DFT results

When CH3C(CH2)NH2 on the (111) surface of copper is calculated with detailed balance with unit sticking on optB88-vdW//rev-vdW-DF2 (remark: the same calculation in rev-vdW-DF2 missed its lab check on binding energies), the log10 of the desorption rate constant in s⁻¹ (200 °C) is 7.5, the log10 of the desorption rate constant in s⁻¹ (300 °C) is 9.0 and the log10 of the desorption rate constant in s⁻¹ (400 °C) is 10.1. When the etch step (*O)3SiCl + HCl(g) + H2O(g) → (*O)2SiCl2 + *OH + H2O(g) (HCl breaking the Si-O back bond, with H2O as the proton's relay) on a-SiO2 surface with OH coverage of 4.1 nm⁻² (at the Si that starts bonded to O at 1.60, O at 1.62, O at 1.64 and Cl at 2.04 Å, whose 1.64 Å bond breaks, 1.45 nm² cell) is calculated with r2SCAN+rVV10 (remark: not checked against measurements; one patch of a glass that a learned potential made; one site of one small amorphous model; the reference surface relaxed to a lower form; the surface is metastable, as it has a lower form), the co-adsorption energy of both molecules before reaction (negative if bound) is -1.14 eV, the reaction energy (from the separated reactants to the separated products) is -0.89 eV, the reaction energy (from the separated reactants to the separated products, at the best site found) is -0.95 eV, the reaction energy (from the separated reactants to the adsorbed products, before desorption) is -1.73 eV and the desorption energy of the gaseous product is 0.84 eV.